When a substitutional Ge impurity at the Sn site (Ge_Sn) in MnCo₂Sn (space group P4/mmm, #123) (Ge doping level: 25%) is calculated with AM05, the electronic density of states near the Fermi level (within about 0.4 eV) is 0.585 states/eV per atom, the near-EF spin polarization is 26.80 %, the total spin magnetic moment of the cell is 20.01 μB and the largest atomic spin magnetic moment is 3.098 μB.

We ran DFT-PBEsol on Ac2CoCuO6 (space group C2/m) and found that its a-axis lattice constant is 9.495 Å, its unit-cell parameter b is 5.482 Å and its c is 5.481 Å.

We ran PET-OMat-S (machine-learned potential) on a neutral Sb vacancy defect (Vac_Sb) (site 3 of 3) in Ga₇As₄Sb₃ (space group Cm, #8) (28 atoms per supercell, pure elements as reference) and found that its formation enthalpy is 2.37 eV.

When the (0 1 0) facet of CaTi₂N₃ (space group Immm, #71) (film thickness 6.2 Å) is calculated with DFT-r2SCAN, the vacuum work function is 2.60 eV.

When In₃Bi₃Se₈ (space group R3̄m, #166) is calculated with PET-OMAD-S (machine-learned potential), the K0 is 48 GPa.

We ran DFT-HSE06 on the (0 0 1) facet of TaNb₂Mo₂Si₁₀ (space group Fmmm, #69) (film thickness 11.4 Å) and found that its electronic density of states near the Fermi level (within about 0.2 eV) is 0.404 states/eV per atom.

When a substitutional N impurity at the C site (N_C) (site 2 of 6) in Ti₂Ta₂AlC₃ (space group P3m1, #156) (N doping level: 16.7%) is calculated with HISS, the electronic density of states near the Fermi level (within about 0.4 eV) is 0.252 states/eV per atom.

When S substituting for O (next to 2 Bi) in Bi6MoO12 (space group R-3) (1 in 24) is calculated with DFT-HSE06 (remark: doubtful: the cells may differ in a second way, such as a distortion that only some of them made, so their differences needn't come from the stated change), the substitution energy is 2.15 eV.

We ran DFT-HSE06 on the (1 1 0) facet of RuSn₄ (space group Ccce, #68) (film thickness 11.0 Å) and found that its computed band gap is 0.00 eV.

When Ta₄SeS₁₁ (space group Pm, #6) is calculated with r2SCAN+D3(BJ), the cell volume per atom is 18.9 Å³ per atom.

We ran DFT-HSE06 on a substitutional K impurity at the Hf site (K_Hf) (13-fold site) in Hf₃Te₂ (space group I4/mmm, #139) (site fraction 1/15) (remark: doubtful: it includes the strain energy of another functional's geometry) and found that its substitution energy is 2.53 eV.

We ran DFT-r2SCAN on Ti substituting for Fe in Heusler FeCo2Ge (space group Fm-3m) (1 in 8) and found that its electronic density of states near the Fermi level (within about 0.4 eV) is 0.240 states/eV per atom, its near-EF spin polarization is 53.27 %, its total spin magnetic moment of the cell is 44 μB and its largest atomic spin magnetic moment is 3.141 μB.

When the (100) surface of YCoGe2 (space group Cmcm) (4.1 Å film) is calculated with SG4, the electronic density of states near the Fermi level (within about 0.2 eV) is 0.691 states/eV per atom.

When a neutral Si vacancy defect (Vac_Si) (3-fold site) in Zr₃Ni₂Si₄ (space group C2/m, #12) (27 atoms per supercell) is calculated with rMS-RPBEl, the electronic density of states near the Fermi level (within about 0.4 eV) is 0.490 states/eV per atom.

When a substitutional Ti impurity at the Sc site (Ti_Sc) in Sc₂Mn₂O₇ (space group Fd3̄m, #227) (site fraction 1/8) is calculated with DFT-PBEsol (remark: doubtful: the cell isn't fully relaxed), the substitution energy is 1.72 eV.

When AgCu₃ (space group P4/nmm, #129) is calculated with vdW-DF3-opt2, the computed band gap is 0.00 eV.